DFT results

At the PBE0 level, a N dopant on an O site in rutile germania (remark: N_O(+5) can rearrange into a lower defect; N_O(+5) may not be converged; the host may rearrange around N_O(+4); the host may rearrange around N_O(+5)) shows a (5+/4+) defect level above the top of the valence band of 0.61 eV. According to r²SCAN with HSE06 band edges, a Be dopant on an Al site in rhombohedral aluminum carbide [No. 166] (site 6c at 0 0 0.29) has an acceptor ionization energy (0/−) of 0.09 eV and a (0/−) defect level below the bottom of the conduction band of 2.07 eV.